Calculated properties

Formula; Symmetry; System; Theory; Remark; Result; measured
rhombohedral Al5N2PAs2; R3m, no. 160; neutral vacant Al site (site 5 of 5), 30-atom supercell, referenced to the pure elements; PET-OMat-S (machine-learned potential); -; formation energy 2.53 eV; -
Ba2SnPbO6; I4/m; -; r2SCAN; -; volume 14.9 Å³/atom; -
monoclinic Au2P3; C2/m, no. 12; Pd-for-Au substitution (2-fold site), 1/12 substitution; PBEsol; -; substitution energy -0.25 eV; -
1T-hafnium disulfide; -; sheet, 2 monolayers; PBE0@PBE; -; electron affinity 4.51 eV; -
Al5GaN6; P31m; -; PBEsol; without LO-TO splitting; highest zone-center phonon 719 cm-1; -
monoclinic AuCuO4F2; C2, no. 5; sheet, 1L nanosheet; PBE+D3(BJ); -; electron affinity 5.99 eV; -
monoclinic In2Te2S(010); Cm, no. 8; 8.5 Å thick film; PBE; -; ionization potential 5.46 eV; -
Ga2TeSe; P-3m1; -; r2SCAN+D3(BJ); -; hole mass (harmonic mean over directions) 0.260 m_e; -
CaI2; Pnnm; (001) surface, 11.4 Å film; PBE; -; ionization potential 5.99 eV; -
rhombohedral Hf2TiSe6; R-3, no. 148; sheet, 1L nanosheet; PW91; -; electron affinity 5.26 eV; -
W3Ge2Si4; I4/mmm; neutral Ge vacancy, 36-atom cell; r2SCAN; -; density of states within about 0.4 eV of the Fermi level 0.269 states/eV per atom; -
monoclinic Ag4AlGa3Se4Te4; C2, no. 5; -; LDA; doubtful: it includes the strain energy of another functional's geometry; energy of mixing from AgAlSeTe and AgGaSeTe in the I212121 structure 0.478 meV/atom; -
rhombohedral Hf3ZrC4; R-3m, no. 166; neutral vacant C site (next to 3 Hf and 3 Zr), 32-atom host supercell; r2SCAN; -; density of states within about 0.4 eV of the Fermi level 0.171 states/eV per atom; -
cubic InTe (indium monotelluride); Fm-3m, no. 225; (001) face, 12.6 Å thick film; revPBE; -; surface energy 0.07 J/m2; -
zinc-blende copper(I) bromide(110); -; 11.9 Å thick film; PBEsol; -; calculated smallest direct gap 1.228 eV; bulk CuBr (F-43m): band gap 2.94 eV (298 K)
ZrWC2; P-6m2; (11-20) surface, 7.6 Å film; PBEsol; -; "mean distance to the nearest neighbour 2.109 Å; distance between the film's outermost nuclei 6.364 Å; shortest distance between two atoms 1.980 Å"; -